Compound	Symmetry	Method	Result
La4Ga4O4Se3S5	Pm	r²SCAN	hole conductivity effective mass (directional harmonic mean) 2.044 mₑ; highest zone-center phonon frequency of the computed cell 685.7 cm-1; ΔE_mix vs. Pbcm LaGaOS2 and Pbcm LaGaOSe2 8.041 meV atom⁻¹
CsGeSe3	P-1	r²SCAN	CBM effective mass 0.54 mₑ